tetragonal Mn4SiTe2 (space group I4/mmm, #139)
functional: r2SCAN+rVV10
maximum local magnetic moment: 3.94 μ_B
volume magnetization μ0M: 0.00 T

ThCoSn (space group P-62m)
functional: PBEsol with the coupling to phonons
Sommerfeld coefficient: 1.99 mJ/(mol K²)

orthorhombic SrGa2GeN4 (space group Pca21, #29)
functional: r²SCAN
E_form: -0.66 eV per atom

Mg5SiP2 (space group C2)
functional: r2SCAN+rVV10
net magnetic moment μ: 0.00 μ_B/atom

NbWMn6 (space group Cmme)
functional: r²SCAN
E_form: 0.01 eV per atom

cubic Co5Ni3 (space group Pn-3m, #224), u: 6.6, double counting: fixed, bands: pbesol, kelvin: 600
functional: PBEsol+DMFT at 600 K with U = 6.6 eV and a fixed double counting, paramagnetic
DMFT gap in the paramagnetic phase: 0.0 eV
DMFT mass enhancement: 3.88
DMFT electronic specific heat coefficient per formula unit: 422.2 mJ/(mol K²)
maximum single-axis long-lived local moment of the paramagnetic phase from DMFT: 1.33 μ_B
max. local √⟨m_z²⟩ (DMFT): 1.78 μ_B

monoclinic Sc10Ti13N27 (space group C2/m, #12)
functional: r²SCAN
modulus of rigidity: 129 GPa
Young's modulus E: 318 GPa

monoclinic CsNiO2 (space group C2/m, #12)
functional: r²SCAN
mass density: 4.25 g/cm³
energy above the convex hull of competing phases: 1 meV atom⁻¹
E_coh per atom: 4.08 eV per atom

MgSi (space group P21/m), (101) surface
functional: r²SCAN
surface energy per unit area: 0.77 J m⁻²

tetragonal Th2HfTaSb2 (space group P-4m2, #115)
functional: r²SCAN
mass density: 11.39 g/cm³
energy above the convex hull of competing phases: 175 meV atom⁻¹
E_coh per atom: 5.78 eV per atom
Fermi-level density of states: 0.69 per eV per atom

hexagonal Cu2SnTaTe5 (space group P63mc, #186)
functional: r2SCAN+rVV10
remark: the magnetic order is undecided
net magnetic moment μ: 0.00 μ_B/atom

orthorhombic SrLaCuN2 (space group Cmcm, #63)
functional: r²SCAN
V/N: 17.8 Å3/atom